First-principles data

formula; symmetry; system; theory; remark; result
PuRu(1 1 0); Pm-3m; 14.1 Å film; DFT-LDA; doubtful; workfunction 3.4 eV
Cu4P4As3N5; P1; -; r²SCAN; -; electron effective mass m* 0.34 m₀
BaCaSb; P4/nmm; -; HSE; -; density of states N(E) averaged over approximately E_F ± 0.2 eV 1.413 states/eV per atom
Hf5Ru3; P4/mmm; Ir_Ru center (site 1 of 2), 1 in 12; PET-OMAD-S (machine-learned potential); -; energy of substitution -0.6 eV
NbWSe3Te; P3m1; neutral Se vacancy (site 2 of 6), 48-atom cell; HISS; doubtful: the cells may differ in a second way, such as a distortion that only some of them made, so their differences needn't come from the stated change; density of states N(E) averaged over approximately E_F ± 0.4 eV 0.348 states/eV per atom
Sc4PtCu2Al(11-20); R-3m; 6.9 Å film; HSE; -; workfunction 3.7 eV
Ir2Co2NiAl5; P2/m; -; PET-OMat-S (machine-learned potential); without LO-TO splitting; maximum zone-center phonon frequency (no LO-TO splitting) 403 1/cm
Cs2PdSeTe; Cm; As substituting for Te, 1 in 7; vdW-DF2; doubtful: it includes the strain energy of another functional's geometry; energy of substitution 1.2 eV